Formula	System	Functional	Remark	Infrared intensity per cell for polarization perpendicular to the surface [km/mol]
otherwise clean Si(111)-2×2 with adatoms	band of the Ge-H stretch of GeH bonded to three Si (one mode per cell) at the reacting site before the step Cl* + H* → HCl(g) (at an adatom and the nearest rest atom (Si-Cl and Ge-H)), 1.5 nm² cell	rev-vdW-DF2	not checked against measurements	11